DFT results

Q: What does PET-OMat-S (machine-learned potential) give for tetragonal TiFe<sub>3</sub>Al<sub>2</sub> [P4/mmm] (remark: without LO-TO splitting)?
A: The highest Γ-point phonon frequency is 337 cm^-1.

Q: What does DFT (PBEsol) give for the neutral Mg vacancy in orthorhombic MgInBr<sub>3</sub> [Pnma] (40-atom supercell, elemental reference states)?
A: The defect formation enthalpy ΔH<sub>f</sub> is 3.45 eV.

Task: estimate the r2SCAN+rVV10 result for Mn replacing Si in tetragonal Pt<sub>2</sub>Si (1 in every 8 substituted) (remark: doubtful: the cell's symmetry or starting geometry may have kept it from a lower structure).
Answer: substitutional energy 1.05 eV

Q: What does r2SCAN meta-GGA give for the (100) surface plane of tetragonal Zn<sub>5</sub>S<sub>2</sub>SeTe<sub>2</sub> [I-4m2] (film thickness 4.0 Å)?
A: The electron affinity (EA) is 3.19 eV.

Q: What does SOGGA11 give for cubic RbNiF<sub>3</sub> [Pm-3m]?
A: The largest local spin magnetic moment μ<sub>spin</sub> is 1.528 Bohr magnetons.

Q: What does HSE06 hybrid DFT give for tetragonal Al<sub>4</sub>PAs<sub>2</sub>Sb [I-42m]?
A: The calculated lowest direct band-gap energy E<sub>dir</sub> is 1.820 eV and the orientationally averaged effective hole mass (harmonic average) is 0.327 m0.

Task: estimate the MVS result for tetragonal V<sub>5</sub>WRu<sub>4</sub> [P4/mmm].
Answer: electronic density of states near the Fermi level (within about 0.2 eV) 1.158 states/eV per atom

Task: estimate the SevenNet-l3i5 (machine-learned potential) result for monoclinic NiSn<sub>6</sub>Bi [C2/m].
Answer: V/N 29.4 Å³/atom

Task: estimate the r2SCAN meta-GGA result for tetragonal VGeO<sub>4</sub> [I4<sub>1</sub>md] (remark: doubtful: two programs disagree under PBEsol).
Answer: power reflection coefficient at 589 nm 24.49 %, RI at 589 nm 2.951 and absorption index k at 193 nm 1.223

Task: estimate the r2SCAN meta-GGA result for In replacing Zn in tetragonal W<sub>2</sub>Rh<sub>9</sub>Zn [P4/mmm] (1 in every 4 substituted).
Answer: substitutional energy -0.22 eV

Task: estimate the optB88-vdW result for Cd replacing Cu in tetragonal La<sub>4</sub>CuZn [P4/mmm] (1 in every 4 substituted) (remark: doubtful: it includes the strain energy of another functional's geometry).
Answer: substitutional energy -0.46 eV

Task: estimate the HSE12s result for a two-dimensional crystal of Cu<sub>2</sub>TeCl<sub>6</sub>.
Answer: electron affinity (EA) 4.35 eV

Task: estimate the SOGGA result for triclinic GaSn<sub>7</sub>Si<sub>6</sub>Ge<sub>10</sub> [P1] (closely spaced dopants) (remark: doubtful).
Answer: electronic density of states near the Fermi level (within about 0.4 eV) 0.132 states/eV per atom

Task: estimate the PET-OMAD-S (machine-learned potential) result for cubic TiRuRhAl [F-43m].
Answer: heat of formation -0.95 eV atom⁻¹

Task: estimate the r2SCAN meta-GGA result for rhombohedral Al<sub>2</sub>PAs [R-3m].
Answer: lattice parameter a 3.626 Å and c lattice constant 36.07 Å

Task: estimate the DFT (PBEsol) result for the (100) surface of SrIr2In2 [I4/mmm] (6.7 Å film).
Answer: E<sub>vac</sub> − E<sub>F</sub> 4.14 eV

Task: estimate the DFT (PBEsol) result for monoclinic BaTa<sub>2</sub>Se<sub>3</sub>S<sub>3</sub> [Cm] (remark: doubtful).
Answer: conduction-band effective mass 1.01 m0

Task: estimate the PET-OMat-S (machine-learned potential) result for tetragonal GdCo<sub>9</sub>Si<sub>2</sub> [I4<sub>1</sub>/amd].
Answer: elastic stiffness constant C<sub>44</sub> 72.73 GPa and Poisson's ratio (Hill) 0.295

Task: estimate the HSE06 hybrid DFT result for the (010) surface plane of monoclinic HgZn<sub>2</sub>Te<sub>3</sub> [Cc] (film thickness 19.8 Å).
Answer: electron affinity (EA) 3.87 eV

Q: What does HISS give for NbVW2 [F-43m]?
A: The electronic density of states near the Fermi level (within about 0.4 eV) is 0.733 states/eV per atom.

Task: estimate the DFT (PBEsol) result for the (11-20) surface plane of hexagonal Nb<sub>4</sub>SnC<sub>2</sub>S [P-6m2] (film thickness 6.5 Å) (remark: doubtful).
Answer: electronic density of states near the Fermi level (within about 0.2 eV) 0.691 states/eV per atom

Task: estimate the DFT (PBEsol) result for monoclinic YbAu<sub>4</sub> [C2/m] (remark: doubtful: two programs disagree under PBEsol).
Answer: electronic density of states near the Fermi level (within about 0.4 eV) 3.218 states/eV per atom

Task: estimate the HISS result for hexagonal MgCr<sub>6</sub>P<sub>4</sub> [P-6m2].
Answer: electronic density of states near the Fermi level (within about 0.4 eV) 0.256 states/eV per atom, spin polarization near E<sub>F</sub> -48.20 % and largest local spin magnetic moment μ<sub>spin</sub> 2.537 Bohr magnetons

Q: What does DFT (PBEsol) give for monoclinic ZrTi<sub>2</sub>Te<sub>4</sub> [C2/m]?
A: The heat of formation is -0.81 eV atom⁻¹.

Task: estimate the DFT (PBEsol) result for the neutral Ru vacancy (next to 6 Al and 2 Ti) in tetragonal TiRu<sub>6</sub>Al<sub>5</sub> [I4/mmm] (24-atom supercell, elemental reference states).
Answer: defect formation enthalpy ΔH<sub>f</sub> 1.61 eV

Task: estimate the r2SCAN meta-GGA result for Fe replacing Ti (site 4 of 7) in rhombohedral HfTi<sub>7</sub>C<sub>4</sub>N<sub>4</sub> [R3m] (14.3% Fe substitution).
Answer: electronic density of states near the Fermi level (within about 0.4 eV) 0.329 states/eV per atom, spin polarization near E<sub>F</sub> -21.28 %, total spin moment m<sub>s</sub> of the cell 1.016 Bohr magnetons and largest local spin magnetic moment μ<sub>spin</sub> 1.131 Bohr magnetons

Q: What does DFT (PBEsol) give for the (001) surface plane of α-GaBr<sub>2</sub> (film thickness 15.0 Å)?
A: The surface formation energy is 0.03 J m-2.

Q: What does HSEsol give for the (001) surface plane of monoclinic BaAs<sub>2</sub>P [C2/m] (film thickness 9.0 Å)?
A: The calculated lowest direct band-gap energy E<sub>dir</sub> is 0.470 eV.

Task: estimate the HSE06 hybrid DFT result for a film with its surfaces parallel to the (100) planes of AgBS<sub>2</sub> (thickness t ≈ 13 Å (ordered-cell indices)).
Answer: electron affinity (EA) 3.99 eV

Q: What does r2SCAN+D3(BJ) give for Lu replacing Hf in monoclinic HfS<sub>3</sub> [P2<sub>1</sub>/m] (1 in every 8 substituted)?
A: The substitutional energy is 0.61 eV.

Q: What does DFT (PBEsol) give for a neutral Ca self-interstitial in monoclinic Ca<sub>2</sub>ZrSnN<sub>4</sub> [P2/m] (32-atom supercell)?
A: The calculated max. energy gap near E<sub>F</sub> is 1.073 eV and the calculated E<sub>LUMO</sub> − E<sub>HOMO</sub> is 0.000 eV.

Task: estimate the r2SCAN+D3(BJ) result for a two-dimensional crystal of trigonal HgB<sub>2</sub>C<sub>8</sub>N<sub>8</sub> [P-3m1] (layer count 2).
Answer: cleavage energy 0.38 J m-2